Calculated properties

Formula  Case  Functional  Rise of the O (at 60.09 fs) [Å]  Rise of the O (at 76.22 fs) [Å]  Rise of the O (at 94.17 fs) [Å]  Rise of the O (at 115.17 fs) [Å]
O/Al(111) at a coverage of 4.8 atoms/nm²  recoil ejection of O from the surface, single trajectory, O bonded to 3 Al atoms of the slab and 0.01 Å lower than the highest atom, given 9.763 eV of kinetic energy along the outward normal, 0.83 nm² supercell, T = 0 K  r2SCAN molecular dynamics  3.54  4.05  4.54  5.02